1. alpha-CaF2, Na substituting for Ca adjacent to a F vacancy, minimum-energy configuration at every charge state: HSE06 (remark: not checked against measurements) trace of the relaxation volume tensor for q = -1, E_F at the VBM 5.9 Å3, Ω_rel for q = -1 with E_F at the conduction-band minimum -6.3 Å3
2. bixbyite In2O3, Zn substituting for In adjacent to Zn substituting for In, minimum-energy configuration at every charge state: r2SCAN (remark: not checked against measurements) relaxation volume in charge state 0 -7.0 Å3, (dE_f/dε_∥)_min over orientations, (001) biaxial strain, tension positive, q = 0 29 meV/%, upper bound over defect orientations of the formation energy change per unit tensile biaxial strain in the (001) plane, defect charge 0 164 meV/%, minimum ∂E_form/∂ε over orientations, uniaxial tension along [110] with lateral relaxation, charge state 0 -8 meV/%, rate of change of the formation energy with uniaxial-stress tensile strain along [110], q = 0, highest value over orientations 90 meV/%
3. 4H-SiC (P63mc), P on Si's site next to a vacancy of Si, in its lowest form at each charge: r2SCAN (remark: the spin is unsure; not checked against measurements) relaxation volume in charge state 0 -0.2 Å3, rate of change of formation energy with (001) in-plane biaxial tensile strain at charge 0 12 meV/%, minimum ∂E_form/∂ε over orientations, uniaxial tension along [100] with lateral relaxation, charge state 0 1 meV/%, rate of change of the formation energy with uniaxial-stress tensile strain along [100], q = 0, highest value over orientations 7 meV/%
4. alpha-quartz SiO2 (P3221), C on Si's site next to Mg on Si's site, in its lowest form at each charge: DD-r2SCAN (remark: depends on the cell's size; not checked against measurements) relaxation volume in charge state 0 -4.0 Å3, rate of change of formation energy with (001) in-plane biaxial tensile strain at charge 0 -94 meV/%, minimum ∂E_form/∂ε over orientations, uniaxial tension along [100] with lateral relaxation, charge state 0 -48 meV/%, rate of change of the formation energy with uniaxial-stress tensile strain along [100], q = 0, highest value over orientations -25 meV/%